| formula | symmetry | system | functional | remark | result |
|---|---|---|---|---|---|
| Ga2Te3 (digallium tritelluride) | P21/c, No. 14 | - | r2SCAN+rVV10 | - | layer electron affinity 3.57 eV; layer thickness between outermost nuclei 4.58 Å; layer spacing in the crystal 7.14 Å; shortest contact between layers 4.00 Å |
| Bi2(SeO3)3 | P21/c | interstitial H | r2SCAN with HSE06 band edges | - | zero phonon line (hole capture at charge -1) 2.57 eV; relaxation energy (hole capture at charge -1) 1.13 eV; mean phonon energy (hole capture at charge -1) 90 meV; classical barrier to nonradiative capture (hole capture at charge -1) 0.46 eV; emission peak if radiative (hole capture at charge -1) 1.44 eV; emission width at 300 K (hole capture at charge -1) 0.77 eV |
| Ba2GaNbO6 | Fm-3m, No. 225 | gallium vacancy, in the growth that favours it most | r2SCAN with HSE06 band edges | further charges may be stable | formation energy with Fermi level at valence band top (charge +1) 3.68 eV; formation energy with Fermi level at valence band top (charge 0) 5.11 eV; formation energy with Fermi level at valence band top (charge -3) 8.13 eV |
| AgZnPO4 (silver zinc phosphate) | P21/c, No. 14 | strontium dopant on a silver site, in the growth that favours it most | r2SCAN with HSE06 band edges | - | formation energy with Fermi level at valence band top (charge +1) -0.36 eV; formation energy with Fermi level at valence band top (charge -1) 5.69 eV |
| AlBaLaTe4(011) | P21/m, No. 11 | Te-terminated, with Ba, Te and Te beneath, from the bulk band edges | HSE | - | ionization energy 4.53 eV |
| Hf3C2N | Immm | (011) surface, ending in Hf over C, Hf and C and, on the other side, ending in N over Hf | r²SCAN | - | mean surface energy 3.04 J/m²; mean tensile surface stress averaged over directions -0.1 N/m |
| AgCdCuGeSe4(103) | I-4, No. 82 | Ag-terminated, with Se beneath, from the bulk band edges | HSE | - | electron affinity 4.82 eV |
| Magnéli phase O9Ti5(010) | - | Ti-terminated, with O beneath | r²SCAN | - | work function 3.06 eV |
| ordered Hf0.5Zr0.5O2 | Pc, No. 7 | lanthanum dopant on a zirconium site, an ordered alloy | HSE | the host may rearrange around La_Zr(+1); the host may rearrange around La_Zr(+2) | transition level above valence band (+2/+1) 0.46 eV; transition level below conduction band (+2/+1) 5.12 eV |
| IrMg3O6 | R-3, No. 148 | neutral oxygen vacancy, site 18f at 0.02 0.2 0.4, O-rich | r²SCAN | - | unrelaxed formation energy 3.99 eV; change of net moment 0.0 μB |
| GaO5V2(001) | P-1, No. 2 | terminated by a half layer of O, with 2 O and GaVO2 beneath | r²SCAN | - | outer atoms move out from slab middle (O) -0.26 Å |
| BiSb (bismuth antimonide) | R3m, No. 160 | - | r2SCAN+rVV10 | - | layer thickness between outermost nuclei 1.67 Å; layer strain when freed -5.9 %; layer spacing in the crystal 3.89 Å; shortest contact between layers 3.47 Å |
| AgIn3P2Se2 | P-4m2, No. 115 | strontium dopant on a silver site, in the growth that favours it most | r2SCAN+rVV10 with HSE06 band edges | - | formation energy with Fermi level in mid gap 1.06 eV |
| Al2BeN4Si | I-42m, No. 121 | beryllium vacancy, in the growth that favours it most | r2SCAN with HSE06 band edges | - | formation energy with Fermi level in mid gap 4.40 eV |
| ordered BaSe0.8S0.2 | Immm, No. 71 | selenium antisite on the sulfur site, in the growth that favours it most | r2SCAN+rVV10 with HSE06 band edges | Its formation energy is below zero at every Fermi level, so either the crystal takes up this defect in bulk, or a competing phase that would limit it isn't listed | formation energy with Fermi level in mid gap -0.16 eV |
| CdSe | P63mc | Cd vacancy, site 2b at 1/3 2/3 0.25 | r2SCAN+rVV10 with HSE06 band edges | further charges may be stable | transition level above valence band (-1/-2) 0.98 eV; transition level below conduction band (-1/-2) 0.57 eV |